DFT results

formula & case & theory & result \\
\hline
gas-phase reaction B(CH3)3 + CH3CH2OH → B(CH3)2(OCH2CH3) + CH4 & - & ωB97X-D3(BJ) & bond length r(B–C) (reactant 1, reacting bond) 1.58 Å; Mayer bond order (MBO) of the reactive B–C bond in the first reactant 1.19; B Hirshfeld charge (first reactant) 0.20 e; length of the reacting H–O bond in the second reactant 0.96 Å; MBO of the reacting H–O bond in reactant 2 0.98 \\
precursor complex in the gas-phase ligand metathesis of GaH2(C2H5) with BH3 giving GaH3 and BH2CH2CH3 & 2S+1 = 1 & ωB97X-D3(BJ) & B–C distance (bond formed in the reaction) 3.53 Å; Mayer bond order (MBO) of the B–C bond created during the reaction 0.00 \\
BCl2CH3 + HCl → BCl3 + CH4 protolysis transition state in the gas phase & singlet pathway & ωB97X-D3(BJ) & d(B–C) of the breaking bond 1.72 Å; order of the breaking boron-carbon bond from Mayer analysis 0.81; d(H–Cl) of the breaking bond 1.54 Å; order of the breaking hydrogen-chlorine bond from Mayer analysis 0.46; r(B–Cl) for the bond being formed 2.10 Å; Mayer bond order of the incipient B···Cl bond 0.68 \\
B(CH3)3 + SiCl(CH3)3 → BCl(CH3)2 + Si(CH3)4 TS (ligand exchange, gas phase) & singlet pathway & ωB97X-D3(BJ) & d(B–C) of the breaking bond 1.65 Å; order of the breaking boron-carbon bond from Mayer analysis 0.94; d(Si–Cl) of the breaking bond 2.85 Å; order of the breaking silicon-chlorine bond from Mayer analysis 0.30; r(B–Cl) for the bond being formed 2.02 Å; Mayer bond order of the incipient B···Cl bond 0.80 \\